We ran PET-OMat-S+D3(BJ) (machine-learned potential) on monoclinic Mo$_2$SSe$_2$Te (space group Pm) ([010] axis strained uniaxially by -3%) and found that its ΔE vs. the undeformed cell is 9.386 meV atom⁻¹ and its uniaxial stress (tension positive) is -5.152 GPa.